First-principles data

FeY2LaSr (P4/mmm, No. 123) was studied in r²SCAN, where its maximum spin moment within an atomic sphere equals 1.71 Bohr magnetons. Within r2SCAN+U, Mn2Al4Si5O18 (Cccm) is found to have a Mn 3d electron count per atom (filled states) of 5.2, a mean energy of the filled manganese 3d states measured from the valence band edge of -1.94 eV, an Al 3p electron count per atom (filled states) of 0.7, a mean energy of the filled aluminum 3p states measured from the valence band edge of -4.71 eV, a Si 3p electron count per atom (filled states) of 0.9 and a mean energy of the filled silicon 3p states measured from the valence band edge of -5.30 eV. alpha-CsSO2F (Pnma) was studied in r²SCAN, where its F 2p electron count per atom (filled states) equals 5.5 and its mean energy of the filled fluorine 2p states measured from the valence band edge equals -3.84 eV. Ga4In3Zn2 (P-1, No. 2) was studied in r²SCAN, where its Zn 3d electron count per atom (filled states) equals 9.9, its barycentre of the filled part of the Zn 3d band referenced to the Fermi energy equals -7.79 eV, its In 5s electron count per atom (filled states) equals 1.3, its barycentre of the filled part of the In 5s band referenced to the Fermi energy equals -4.48 eV, its In 5p electron count per atom (filled states) equals 1.6 and its barycentre of the filled part of the In 5p band referenced to the Fermi energy equals -3.54 eV. UReB3 (P63/mmc) was studied in r²SCAN, where its formation energy from the elements equals -0.58 eV/atom. Cu2At3 (Imm2) was studied in r2SCAN+rVV10, where its V/N equals 32.5 Å³ per atom. Pt2HfGa (P63/mmc) was studied in r²SCAN, where its platinum 5d density of states at the Fermi energy per eV per platinum atom equals 0.18, its hafnium 5d density of states at the Fermi energy per eV per hafnium atom equals 0.60, its gallium 4s density of states at the Fermi energy per eV per gallium atom equals 0.030 and its gallium 4p density of states at the Fermi energy per eV per gallium atom equals 0.45. AlHfB4 (Immm, No. 71) was studied in r²SCAN, where its principal component of the electric field gradient at the hafnium site equals 7.74 ×10²¹ V/m², its EFG asymmetry parameter η at the Hf site equals 0.41, its magnitude of CQ(Hf) equals 631 MHz, its highest nuclear quadrupole resonance frequency of hafnium equals 133 MHz, its principal component of the electric field gradient at the aluminum site equals 1.86 ×10²¹ V/m² and its EFG asymmetry parameter η at the Al site equals 0.87. Within r²SCAN, AgLa2N (Cmcm, No. 63) is found to have an average Bader charge of La of 1.38 e, an average Bader charge of Ag of -0.95 e and an average Bader charge of N of -1.82 e. HfAu2Zn (P4/mmm) was studied in r²SCAN, where its magnitude of CQ(Zn) equals 0.640 MHz and its highest nuclear quadrupole resonance frequency of zinc equals 0.192 MHz. Cu2Th (P6/mmm, No. 191) was studied in r²SCAN, where its thorium 6d density of states at the Fermi energy per eV per thorium atom equals 1.01, its thorium 5f density of states at the Fermi energy per eV per thorium atom equals 0.28 and its copper 3d density of states at the Fermi energy per eV per copper atom equals 0.087. Within r²SCAN, SnInMo (Fddd, No. 70) is found to have an optical reflectivity R at 450 nm of 47 %, an optical reflectivity R at 550 nm of 46 %, an optical reflectivity R at 633 nm of 47 % and an optical reflectivity R at 650 nm of 47 %.